Calculated properties

AuTlBr₄ (space group C2/m) by GW (G₀W₀@r²SCAN) → theoretical HOMO-LUMO energy gap ΔE_HL 2.363 eV
Sn₄SeTe₃ (space group P2/c) by M06-SX → theoretical HOMO-LUMO energy gap ΔE_HL 0.093 eV
In₂Al₂PSb₃ (space group P1), As-for-Sb substitution (AsSb) (site 1 of 3), 1 out of 12 by DFT (LDA) → theoretical HOMO-LUMO energy gap ΔE_HL 0.172 eV
PbCdSnTe₃ (space group P1) by BEEF-vdW → theoretical HOMO-LUMO energy gap ΔE_HL 0.000 eV
Hg₅ZnSeTe₅ (space group P1), S-for-Te substitution (STe) (site 2 of 5), 1 out of 15 by DFT (r2SCAN) → theoretical HOMO-LUMO energy gap ΔE_HL 0.000 eV
α-lithium nitridovanadate, neutral antisite N on the Li sublattice (N_Li) (next to 4 Li, 4 N and 2 V), calculated in a cell of 48 atoms by M08-SO → theoretical HOMO-LUMO energy gap ΔE_HL 4.855 eV
HfAuAl (space group F-43m), neutral Au vacancy, 48-atom cell by DFT-PBEsol → theoretical HOMO-LUMO energy gap ΔE_HL 0.000 eV
Fe₃Al₂Si₃ (space group P1̄), Au-for-Al substitution (AuAl) (15-fold site), 1 out of 8 by DFT (LDA) → theoretical HOMO-LUMO energy gap ΔE_HL 0.000 eV
HfZrSSe₃ (space group P3̄m1), Sc-for-Hf substitution (ScHf), 1 out of 8 by rVV10 → theoretical HOMO-LUMO energy gap ΔE_HL 0.000 eV
LaGe₂NbO₈ (space group I4̄), neutral Ge vacancy (VGe) (site 2 of 2), calculated in a cell of 60 atoms by HSE12 → theoretical HOMO-LUMO energy gap ΔE_HL 2.784 eV, total spin moment per cell 4 μ_B, maximum atom-resolved spin moment 0.565 μ_B
Sr₄RuGaO₈ (space group Cmmm) by hybrid DFT (HSE06) (remark: not the ground state) → theoretical HOMO-LUMO energy gap ΔE_HL 2.251 eV, maximum atom-resolved spin moment 1.794 μ_B
tetradymite-type Sb₂SeTe₂ (space group R3̄m), Si-for-Te substitution (SiTe), 1 out of 14 by PBEsol+D3(BJ) (remark: doubtful: the k-points may have missed a band edge, or a crossing of bands) → theoretical HOMO-LUMO energy gap ΔE_HL 0.055 eV
HfTi₃Si₂C₆ (space group P3m1), Ta-for-Hf substitution (TaHf), 1 out of 4 by hybrid DFT (HSE06) → theoretical HOMO-LUMO energy gap ΔE_HL 0.000 eV, total spin moment per cell 1 μ_B, maximum atom-resolved spin moment 0.064 μ_B
AuTlS₂ (space group P4/mbm), Ni-for-Au substitution (NiAu), 1 out of 8 by BLYP → theoretical HOMO-LUMO energy gap ΔE_HL 0.000 eV
antifluorite dilithium oxide, Si-for-O substitution (SiO), 1 out of 16 by hybrid DFT (HSE06) (remark: doubtful: the k-mesh, or the interpolation on it, may be too coarse) → theoretical HOMO-LUMO energy gap ΔE_HL 0.245 eV
InGa₅Sb₆ (space group P3m1), neutral Sb vacancy (VSb) (site 1 of 6), calculated in a cell of 36 atoms by vdW-DF2 → theoretical HOMO-LUMO energy gap ΔE_HL 0.000 eV